Computed values

A surface Hf atom (bonded to 4 F and 4 O; 2.3 Å below the adsorbate-free surface's top heavy atom) beside intact adsorbed N2H4 on HfO2(-111) (monoclinic, fluorinated, F coverage 18.3 nm⁻²) (surface coverage 0.76 nm⁻²) was studied in r2SCAN ΔSCF on r2SCAN+rVV10 geometries (remark: its lab check passed, but had no case like this; the surface is metastable, as it has a lower form; a bond of the surface opens; less sure for a transition metal in a compound), where its core-level Hf 4f7/2 binding-energy shift (relative to the substrate's own line) equals 0.95 eV, its initial-state part of the Hf 4f7/2 shift (relative to the substrate's own line) equals 0.66 eV and its final-state (screening) part of the Hf 4f7/2 shift (relative to the substrate's own line) equals 0.29 eV.